Within r2SCAN+rVV10, rhombohedral IrSF in R3m (at T = 600 K) is found to have a frequency below which heat is carried in 100 nm grains (50%) of 77 cm-1 and a frequency below which heat is carried in 100 nm grains (90%) of 137 cm-1.
Within r2SCAN+rVV10, Mg4MnTe4Se in I-4 (at 300 K) is found to have a lattice thermal conductivity of 8.1 W/(m K), an isotopically pure lattice thermal conductivity of 8.3 W/(m K), a lattice thermal conductivity in 100 nm grains of 3.3 W/(m K), a lattice thermal diffusivity of 6.5 mm²/s, an isochoric heat capacity of 1.24 MJ/(m³ K) and a heat capacity weighted anharmonic linewidth percent of frequency of 0.97.
Within r2SCAN with spin–orbit coupling, tetragonal KAgSe in P4/nmm (remark: The undoped crystal's own electrons and holes change the coefficient by 10 μV/K or more up to 10¹⁸ per cm³ at 900 K, and the second set's often at heavier doping and lower temperature too. Those values hang on the gap, and on giving electrons and holes the same relaxation time. r2SCAN usually makes a gap too narrow. HSE06 gives these bands a gap of 1.34 eV) is found to have a undoped Seebeck coefficient (a, 600 K) of -391 μV/K, a undoped Seebeck coefficient (a, 900 K) of -252 μV/K, a undoped Seebeck coefficient (c, 600 K) of -824 μV/K and a undoped Seebeck coefficient (c, 900 K) of -576 μV/K.
Within r2SCAN with spin–orbit coupling, electrons in ScInSe2 in R3m (remark: The undoped crystal's own electrons and holes change the coefficient by 10 μV/K or more up to 10¹⁹ per cm³ at 300 K, up to 10²⁰ at 600 K and up to 10²⁰ at 900 K, and the second set's often at heavier doping and lower temperature too. Those values hang on the gap, and on giving electrons and holes the same relaxation time. r2SCAN usually makes a gap too narrow. HSE06 gives these bands a gap of 0.36 eV) is found to have a highest power factor over relaxation time (300 K) of 13 ×10¹⁰ W/(m K² s), a highest power factor over relaxation time (600 K) of 33 ×10¹⁰ W/(m K² s) and a highest power factor over relaxation time (900 K) of 51 ×10¹⁰ W/(m K² s).
Na2Li3FeO4 in Pnnm was studied in r2SCAN+U (remark: without LO-TO splitting), where its highest zone-center phonon equals 732 cm-1.
Electrons in tetragonal NaMgAs in P4/nmm was studied in HSE06 with spin–orbit coupling, where its highest power factor over relaxation time (with a coefficient of at least 100 microvolt per K, 300 K) equals 1.6 ×10¹⁰ W/(m K² s) and its highest power factor over relaxation time (with a coefficient of at least 100 microvolt per K, 600 K) equals 4.5 ×10¹⁰ W/(m K² s).
Within r2SCAN, triclinic CuV3O8 in P-1 (at T = 600 K) is found to have a lattice thermal conductivity of 3.6 W/(m K), an isotopically pure lattice thermal conductivity of 3.6 W/(m K), a lattice thermal conductivity in 100 nm grains of 3.0 W/(m K), a lattice thermal diffusivity of 1.2 mm²/s, an isochoric heat capacity of 3.00 MJ/(m³ K) and a heat capacity weighted anharmonic linewidth percent of frequency of 5.3.
Within r2SCAN, monoclinic Ba2AlF7 in C2/c is found to have a highest polar longitudinal frequency of 756 cm-1.
Within r2SCAN+U, monoclinic BiCo2BP2O10 in P2_1/m (at T = 600 K) is found to have a frequency below which heat is carried (50%) of 51 cm-1 and a frequency below which heat is carried (90%) of 259 cm-1.
Within r2SCAN, orthorhombic YPdAs in Pnma is found to have a rms displacement along one axis at 298 K (Y) of 0.074 Å, a rms displacement along one axis at 298 K (Pd) of 0.103 Å and a rms displacement along one axis at 298 K (As) of 0.076 Å.
Within r2SCAN+rVV10, rock-salt KBr in Fm-3m is found to have a rms displacement along one axis at 0 K (K) of 0.066 Å and a rms displacement along one axis at 0 K (Br) of 0.057 Å.
Within HSE06 with spin–orbit coupling, holes in hexagonal RhB in P6_3/mmc is found to have a Seebeck coefficient at 900 K (doping 1e+18 per cm³) of 0 μV/K, a Seebeck coefficient at 900 K (doping 1e+19 per cm³) of 0 μV/K, a Seebeck coefficient at 900 K (doping 1e+20 per cm³) of -1 μV/K and a Seebeck coefficient at 900 K (doping 1e+21 per cm³) of -1 μV/K.